DFT results

At the HSE06 + spin-orbit coupling level, Cu2ZnGeSe2S2 [Pmn21] shows an intrinsic conductivity normalised by the relaxation time τ at 900 K of 0.00053 ×10¹⁸ per Ω m s.